Computed values

Se1 Sr3 Te2(001) in Immm, 13.8 Å thick by r²SCAN → electron affinity 2.63 eV
Co2 Fe3 Ga3 in R3m, neutral Co-on-Fe antisite (next to 6 Co, 1 Fe and 7 Ga), 48-atom host supercell by r²SCAN (remark: doubtful) → density of states within about 0.4 eV of the Fermi level 0.693 states/eV per atom, spin polarisation near the Fermi level -1.92 %, net spin moment of the cell 1.317 μB, largest spin moment on one atom 2.963 μB
B6N3P2As in P3m1, neutral N-on-P antisite (site 2 of 2), 48-atom cell by v2-sregTM → density of states within about 0.4 eV of the Fermi level 0.041 states/eV per atom
In1 Pd1 in P6/mmm, Tl incorporated on the In sublattice (site 2 of 2), 1 in every 18 substituted by GGA-PBEsol → substitution energy 0.63 eV
2H-tungsten(IV) telluride, Ge incorporated on the Te sublattice, 1 in every 16 substituted by HSE (remark: doubtful: it includes the strain energy of another functional's geometry) → substitution energy 1.84 eV
Sb1 Sc2 Te1(11-20) in R3m, 4.0 Å thick by r²SCAN → density of states within about 0.2 eV of the Fermi level 0.928 states/eV per atom
Ba1 Sr1 Te2 in R3m, As incorporated on the Te sublattice (site 2 of 2), 1 in every 14 substituted by HSE (remark: doubtful: differences from other cells or methods may come from unequal k-meshes, smearings or other settings) → largest spin moment on one atom 0.301 μB
Mo10 W1(100) in C2/m, 14.3 Å thick by SOGGA → density of states within about 0.2 eV of the Fermi level 0.755 states/eV per atom
Ag2 Li1 Mg1 Sc8 Zn4 in P2/m by MACE-MPA-0 (machine-learned potential) → transverse speed of sound in a polycrystal 2.676 km/s, elastic Debye temperature 327.6 K
Ru3 Ta4 W1 in I4/mmm, neutral Ta vacancy, 32-atom host supercell by GGA-PBEsol → density of states within about 0.4 eV of the Fermi level 0.600 states/eV per atom
BiAlO3 in Pnma, (100) surface, 8.1 Å film by BEEF-vdW → ionization potential 5.85 eV
Al2B2P3As in P3m1, (11-20) surface, 5.3 Å film by HSE → calculated band gap 0.63 eV
Nb1 Ru2 Ta2 W1(100) in Cmmm, 6.7 Å thick by r²SCAN → density of states within about 0.2 eV of the Fermi level 0.791 states/eV per atom
Ni3CuAl4 in Im-3m, neutral Al-on-Cu antisite, 32-atom cell by r²SCAN → mean outward shift of the defect site's first shell of neighbours 0.070 Å, largest shift of a host atom 0.070 Å
Na2 Pt1 S2 in Immm by MACE-MPA-0+D3(BJ) (machine-learned potential) → formation energy -0.95 eV per atom
Cd7 Te8 Zn1 in P3m1, Cl incorporated on the Te sublattice (site 3 of 8), 1 in every 24 substituted by DFT-LDA (remark: doubtful: it includes the strain energy of another functional's geometry) → substitution energy 0.10 eV